| crystal | symmetry | theory | result |
|---|---|---|---|
| monoclinic LaNF | C2/m, no. 12 | r2SCAN+rVV10 | density 6.23 g/cm³; E_coh per atom 5.96 eV/atom |
| Li5MgGe2 | Pmmn | GGA-PBE | density 2.38 g/cm³; energy above the convex hull of competing phases 37 meV per atom; E_coh per atom 2.44 eV/atom; N(EF) 0.33 per eV per atom |
| B2 PdIn | - | r²SCAN | density 10.53 g/cm³; energy above the convex hull of competing phases 6 meV per atom; E_coh per atom 3.82 eV/atom; N(EF) 0.31 per eV per atom |
| Tm2CO | C2/c | r²SCAN | density 10.62 g/cm³; N(EF) 0.046 per eV per atom |